Calculated properties

- V2Ru (P-3m1): HSE06 bulk modulus 270 GPa
- AlIn₂BAs₄ (#38): PBEsol bulk modulus 69 GPa
- cubic ZrCaO₃: AFQMC bulk modulus 168 GPa [measured: ZrCaO3 (Pnma): bulk modulus 154 GPa]
- MoZrSi₂ (#25): PET-OMAD-S (machine-learned potential) bulk modulus 146 GPa
- SnMgS₃ (#62): PBEsol bulk modulus 69 GPa
- PtRh₂Ir (#119): SevenNet-l3i5 (machine-learned potential) bulk modulus 293 GPa
- ordered PtIn₀.₂₅Ga₀.₇₅Ge (#215): PBEsol bulk modulus 127 GPa
- GaLuB₂O₆ (#148): r2SCAN bulk modulus 184 GPa
- AlCuTa (#74): MACE-MPA-0 (machine-learned potential) bulk modulus 190 GPa
- PtCu₂Nb (#123): PET-MAD-S 1.6 (machine-learned potential) bulk modulus 173 GPa
- AgGeP (#160): PBEsol bulk modulus 65 GPa
- Sn3Ge2Pb (I-4m2): SevenNet-0 (machine-learned potential) bulk modulus 36 GPa
- Al₅Nb (#38): PBEsol bulk modulus 108 GPa
- NbCs₂OF₅ (#107): PBEsol bulk modulus 14 GPa
- Pb₂Hf (#63): PBEsol bulk modulus 81 GPa
- Ni₂RhTi₃ (#123): HSE06 bulk modulus 170 GPa